Simulation summary

- rubidium sodium arsenide (RbNa2As) [#59]: r²SCAN+rVV10 energy of formation -0.5 eV/atom
- TiMnFeGa intermetallic [#216]: DFT (r2SCAN) energy of formation -0.3 eV/atom
- barium iridium gold nitride (Ba2IrAuN) [#123]: r²SCAN+rVV10 energy of formation -0.8 eV/atom
- palladium copper phosphide (Pd5CuP) [#123]: DFT (r2SCAN) energy of formation -0.3 eV/atom
- Sc3Mg12Ag [P4/mmm]: DFT (r2SCAN) energy of formation 0.0 eV/atom
- Na2SrAg2As2 [R-3m]: DFT (r2SCAN) energy of formation -0.6 eV/atom
- Ca2Al(OH)6Br·2H2O [#2]: r²SCAN+rVV10 energy of formation -1.8 eV/atom
- barium scandium uranium sulfide (Ba2ScUS6) [#14]: r²SCAN+rVV10 energy of formation -2.2 eV/atom
- indium aluminum vanadium chloride (InAlVCl6) [#163]: r²SCAN+U+rVV10 energy of formation -1.5 eV/atom
- Ta5B2P [#140]: DFT (r2SCAN) energy of formation -0.8 eV/atom
- actinium bismuth telluride (Ac4BiTe3) [#139]: r²SCAN+rVV10 energy of formation -1.7 eV/atom
- CaCuGe [P-6m2]: DFT (r2SCAN) energy of formation -0.5 eV/atom
- Na4MgF6 [R-3c]: DFT (r2SCAN) energy of formation -3.2 eV/atom
- CsAuSe4 [Cmcm]: r²SCAN+rVV10 energy of formation -0.4 eV/atom
- yttrium silver sulfide (YAgS2) [#62]: DFT (r2SCAN) energy of formation -1.5 eV/atom
- sodium cerium neptunium nitride (Na2CeNpN4) [#10]: DFT (r2SCAN) energy of formation -1.1 eV/atom
- Ti6RuGa3 [P21/m]: DFT (r2SCAN) energy of formation -0.5 eV/atom
- calcium rhodium copper antimonide (Ca2Rh3CuSb4) [#115]: DFT (r2SCAN) energy of formation -0.6 eV/atom
- Y2Al3Sn intermetallic [#25]: DFT (r2SCAN) energy of formation -0.5 eV/atom
- Re3Ba5O15Br [#185]: DFT (r2SCAN) energy of formation -2.6 eV/atom
- ScMgNiRh intermetallic [#99]: DFT (r2SCAN) energy of formation -0.6 eV/atom
- L12 Mn3Ir [Pm-3m]: DFT (r2SCAN) energy of formation -0.4 eV/atom
- gallium iridium selenide (GaIrSe3) [#11]: r²SCAN+rVV10 energy of formation -0.4 eV/atom
- Ca11InSb9 [Iba2]: r²SCAN+rVV10 energy of formation -1.2 eV/atom